Task: estimate the r2SCAN result for a scandium-for-magnesium substitution complexed with a fluorine-for-oxygen substitution in periclase (MgO) (in its lowest form at each charge) (remark: not checked against measurements).
Answer: relaxation volume (charge +1, Fermi level at the valence band top) 8.2 Å³ and relaxation volume (charge +1, Fermi level at the conduction band bottom) 18.0 Å³

Task: estimate the r2SCAN result for VSi2 [P6_222] (C40 structure, in shear on (11-21) along [-12-1-3], other stresses relaxed).
Answer: strain energy (at 21% shear strain) 232.5 meV/atom, strain energy (at 22.8% shear strain) 264.3 meV/atom and strain energy (at 24.5% shear strain) 295.0 meV/atom

Task: estimate the LC-ωPBE-D3(BJ)/SMD//B3LYP-D4 result for the Si-N bond-breaking reaction in wet etching of silicon nitride (modeled as a SiH(OH)2-NHSiH3 cluster) by aqueous HF2⁻ with NH4⁺ (3 further explicit waters, etchant at 1 mol/L, its parts already together, associative path) (remark: this method missed its lab check; ωB97M-V's Si-N barriers are far below those from measured etch rates).
Answer: Gibbs energy barrier at 25 °C (largest rise from the reactants or any minimum reached first) 46.9 kJ/mol and log10 of the Eyring rate per bond in s⁻¹ (25 °C, 1 mol/L of preassociated etchant) 4.6

Q: What does PBEsol give for a kink in the step along [011] on the (100) surface of Ir [Fm-3m] (unreconstructed, from the vicinal (29 -5 3) surface with kinks 10.8 Å apart and terraces 9.8 Å wide, mean over the Ir atoms with 7 neighbours within 3.25 Å)?
A: The outward displacement from the bulk site (normal to the vicinal surface) is -0.17 Å, the mean change in its bond lengths from the bulk is -2.5 % and the centre of its occupied d states (relative to the Fermi level) is -2.87 eV.

Q: What does r²SCAN+rVV10 with HSE06 band edges give for a gold-for-arsenic substitution in monoclinic As2Se3 [P2_1/c] (on the 4e site with 3 Se neighbours at a mean 2.43 Å) (remark: spin-orbit coupling matters here, and is left out; less sure for a partly filled d or f shell; a lower state may be missing; a charge may not be stable)?
A: The transition level above valence band (+1/0) is 0.33 eV and the transition level below conduction band (+1/0) is 1.67 eV.

Task: estimate the HISS result for carbon on a lattice site complexed with carbon on a lattice site in diamond-cubic Ge [Fd-3m] (net spin 1 μB at charge -1 and 0 μB at charge -2) (remark: the spin is unsure; the pair isn't bound at some charges).
Answer: mass-weighted displacement ΔQ between the charge states (-1/-2) 1.58 amu^½ Å and largest displacement of an atom between the charge states (-1/-2) 0.15 Å

Q: What does r2SCAN give for P segregant at the N-terminated Ir(111)/WC-type TaN(0001) coincidence interface (most stable interstitial site, one solute atom per 1.02 nm², matched at 16:13 surface cells, rotated by 13.9°, TaN strained by 2.7% and 2.7%) (remark: not checked against measurements; an idealized interface, with no sites tried inside the TaN)?
A: The segregation energy from a substitutional site in bulk Ir (negative if bound) is -2.21 eV.

Task: estimate the rev-vdW-DF2//r²SCAN+rVV10 result for the reaction InMe3 → InMe2* + Me* (dissociative adsorption) on bare TiN(100) (1.16 nm² cell) (remark: r2SCAN+rVV10 missed its lab check on barriers; a structure isn't fully relaxed).
Answer: activation barrier (from the adsorbed state) 0.63 eV, transition-state energy (relative to the separated reactants) -0.50 eV, reverse barrier 0.06 eV and overall barrier (largest rise from any state to a later one) 0.63 eV